DFT results

Cu(100)/NdOCl(001) / r2SCAN+rVV10 / minimum interfacial distance: 2.70 Å / interface dipole: 0.513 eV
hexagonal La(0001)/AlGaN2(010) [wurtzite (10-10)] / r2SCAN+rVV10 / minimum interfacial distance: 2.53 Å / interface dipole: -0.762 eV
Sb(0001)/hexagonal Si3N4(10-10) / r2SCAN+rVV10 / minimum interfacial distance: 2.11 Å / interface dipole: -0.935 eV
SrTiO3(100)/Si(100) / r2SCAN+rVV10 / minimum interfacial distance: 1.73 Å / interface dipole: -3.86 eV